Within DFT-r2SCAN, PdSSn [P2_13, no. 198] is found to have a C11 of 184 GPa, a C12 of 63.4 GPa and a C44 of 43.6 GPa.

Within r²SCAN+rVV10, InIrF6 [C2/m] is found to have a C44 of 10.7 GPa, a C55 of 87.8 GPa, a C66 of 8.5 GPa, a C15 of -23.3 GPa, a C25 of 20.4 GPa and a C35 of 11.3 GPa.

Within DFT-r2SCAN, pyrochlore Ca2Nb2O7 is found to have a C11 of 273 GPa, a C12 of 95.7 GPa and a C44 of 110 GPa.

FeRu4Ta5 [P4/mmm, no. 123] was studied in DFT-r2SCAN, where its C11 equals 411 GPa, its C12 equals 164 GPa, its C13 equals 186 GPa, its C33 equals 357 GPa, its C44 equals 80.1 GPa and its C66 equals 83.0 GPa.

Tl(HF)2(AsF6)F2 [P21/c] was studied in r²SCAN+rVV10, where its C46 equals 4.2 GPa.

Within DFT-r2SCAN, Ag2F8Mg3 [C2/m, no. 12] is found to have a C46 of 0.4 GPa.

Within r²SCAN+rVV10, GaSb2Sm [C222_1, no. 20] is found to have a C11 of 123 GPa, a C12 of 34.5 GPa, a C13 of 62.1 GPa, a C22 of 118 GPa, a C23 of 34.7 GPa and a C33 of 123 GPa.

Within r²SCAN+U, CuFe2O14P4 [P2_1/c, no. 14] is found to have a C11 of 147 GPa, a C12 of 41.6 GPa, a C13 of 26.0 GPa, a C22 of 114 GPa, a C23 of 21.5 GPa and a C33 of 139 GPa.